cadmium manganese telluride (CdMn2Te3) (space group P3m1, No. 156) (under uniaxial strain of +2% in the [0001] direction) was studied in MACE-MPA-0 (machine-learned potential), where its E_strain equals 1.195 meV atom⁻¹ and its stress along the uniaxial loading direction (positive for tension) equals 0.770 GPa.
intermetallic Ni2CuAl3 (space group P4mm, No. 99) (under uniaxial strain of +0.8% in the [001] direction) was studied in MACE-MPA-0 (machine-learned potential), where its E_strain equals 0.305 meV atom⁻¹ and its stress along the uniaxial loading direction (positive for tension) equals 0.960 GPa.
cadmium mercury sulfide (CdHg4S5) (space group R3m, No. 160) (ε_biax = -1.6% in the (0001) plane) was studied in SevenNet-l3i5 (machine-learned potential), where its E_strain equals 3.428 meV atom⁻¹ and its half-trace of the in-plane stress tensor (compression negative) equals -1.284 GPa.
Within PBEsol, Ga3AlP4 (space group R3m) (+2.25% shear strain between [1-100] and [11-20]) is found to have an E_strain of 1.780 meV atom⁻¹ and a τ_shear of 1.254 GPa.
A sheet of W2MoTe2SSe3 (in-plane ε_xx = ε_yy = +1.5%) was studied in CHGNet 0.3.0+D3(BJ) (machine-learned potential), where its E_strain equals 4.535 meV atom⁻¹ and its average in-plane stress (tensile positive) equals 1.520 N/m.
wurtzite GaN (space group P6_3mc, No. 186) (ε_biax = +1.2% in the (11-20) plane) was studied in PBEsol, where its E_strain equals 3.797 meV atom⁻¹ and its half-trace of the in-plane stress tensor (compression negative) equals 4.564 GPa.
wurtzite InP (space group P63mc) (+3.6% uniaxial strain along [0001]) was studied in GFN1-xTB (tight binding), where its E_strain equals 10.66 meV atom⁻¹ and its stress along the uniaxial loading direction (positive for tension) equals 3.591 GPa.
Within SevenNet-0 (machine-learned potential), lithium manganese oxide (LiMnO2) (space group Fddd, No. 70) (ε_biax = -2.25% in the (001) plane) is found to have an E_strain of 6.670 meV atom⁻¹ and a half-trace of the in-plane stress tensor (compression negative) of -5.242 GPa.
Within SevenNet-l3i5 (machine-learned potential), Ge3C (space group P2/m, No. 10) (ε_biax = -1.2% in the (001) plane) (remark: doubtful: it relaxed to a cell whose proportions differ from the given one's by over 8%) is found to have an E_strain of 0.509 meV atom⁻¹ and a half-trace of the in-plane stress tensor (compression negative) of -0.389 GPa.
Within PBEsol, Ti3AlN (space group Pm-3m) (+1.5% biaxial strain in the (001) plane) is found to have an E_strain of 3.082 meV atom⁻¹ and a half-trace of the in-plane stress tensor (compression negative) of 3.200 GPa.
4H-SiC (ε_biax = +1.5% in the (0001) plane) was studied in PBE, where its E_strain equals 8.192 meV atom⁻¹ and its half-trace of the in-plane stress tensor (compression negative) equals 8.172 GPa.
anatase TiO2 (space group I4_1/amd, No. 141) (under uniaxial strain of +1% in the [110] direction) was studied in PBE, where its E_strain equals 0.559 meV atom⁻¹ and its stress along the uniaxial loading direction (positive for tension) equals 1.621 GPa.
Within PBE, wurtzite ZnTe (space group P6_3mc, No. 186) (under uniaxial strain of -3% in the [0001] direction) is found to have an E_strain of 6.849 meV atom⁻¹ and a stress along the uniaxial loading direction (positive for tension) of -2.477 GPa.
hafnium zirconium carbide (Hf5Zr2C7) (space group I4/mmm, No. 139) ((001) plane strained biaxially by -3%, remaining dimensions unchanged) was studied in PET-OMAD-S (machine-learned potential), where its E_strain equals 44.70 meV atom⁻¹ and its half-trace of the in-plane stress tensor (compression negative) equals -21.26 GPa.
cubic double perovskite Ba2YNbO6 (ε_biax = -0.75% in the (110) plane) was studied in PBE, where its E_strain equals 1.564 meV atom⁻¹ and its half-trace of the in-plane stress tensor (compression negative) equals -1.990 GPa.
BiSb3SeTe5 (space group R3m, No. 160) (+1.5% shear deformation between [100] and [010]) was studied in MACE-MPA-0+D3(BJ) (machine-learned potential), where its E_strain equals 0.485 meV atom⁻¹ and its τ_shear equals 0.331 GPa.
indium aluminum antimonide (InAlSb2) (space group P-4m2, No. 115) (ε_biax = -1.5% in the (001) plane) was studied in PBEsol, where its E_strain equals 3.582 meV atom⁻¹ and its half-trace of the in-plane stress tensor (compression negative) equals -1.103 GPa.
Within r2SCAN, cesium tantalum oxide (Cs3TaO8) (space group I-42m, No. 121) (ε_biax = +3% in the (110) plane) is found to have an E_strain of 3.187 meV atom⁻¹ and a half-trace of the in-plane stress tensor (compression negative) of 1.052 GPa.
Within PET-MAD-S 1.6 (machine-learned potential), intermetallic PtCu3Al6 (space group Pm, No. 6) (+2% strain along the [001] axis, no transverse cell relaxation) is found to have an E_strain of 3.932 meV atom⁻¹ and a stress along the uniaxial loading direction (positive for tension) of 4.144 GPa.
Within PET-MAD-S 1.6 (machine-learned potential), SnSi5Ge6 (space group C2) (+2% biaxial strain in the (010) plane, other dimensions held) is found to have an E_strain of 9.100 meV atom⁻¹ and a half-trace of the in-plane stress tensor (compression negative) of 3.080 GPa.
magnesium zinc selenide (MgZnSe2) (space group R3m, No. 160) ((0001) plane strained biaxially by +1.5%, remaining dimensions unchanged) was studied in PET-MAD-S 1.6 (machine-learned potential), where its E_strain equals 4.226 meV atom⁻¹ and its half-trace of the in-plane stress tensor (compression negative) equals 1.771 GPa.
Within PET-MAD-S 1.6 (machine-learned potential), calcite-type InBO3 ((0001) plane strained biaxially by -1.5%, remaining dimensions unchanged) is found to have an E_strain of 6.937 meV atom⁻¹ and a half-trace of the in-plane stress tensor (compression negative) of -7.339 GPa.
Sr2HgCrS4 (space group P4/mmm) (+1.5% shear strain between [001] and [100]) was studied in MACE-MPA-0 (machine-learned potential), where its E_strain equals -0.966 meV atom⁻¹ and its τ_shear equals -0.183 GPa.
A sheet of SnPt3S2Se6 (-1.6% uniaxial strain along the shortest lattice vector) was studied in PBE, where its E_strain equals 2.383 meV atom⁻¹ and its σ_2D (uniaxial, tensile positive) equals -1.173 N/m.